First-principles data

AlN, Ge_Al-Hf_Al, defect charge of 0 by r2SCAN (remark: such values missed their lab check, which had only other elements) => initial-state Al 2p binding-energy shift from the perfect crystal (mean over 2 atoms 2.8 Å from the defect's centre) 0.18 eV, initial-state Al 2p binding-energy shift from the perfect crystal (one atom 2.9 Å from the defect's centre) -0.27 eV, initial-state Al 2p binding-energy shift from the perfect crystal (mean over 2 atoms 3.4 Å from the defect's centre) 0.19 eV, initial-state Al 2p binding-energy shift from the perfect crystal (one atom 3.7 Å from the defect's centre) -0.05 eV, initial-state Al 2p binding-energy shift from the perfect crystal (one atom 3.9 Å from the defect's centre) -0.12 eV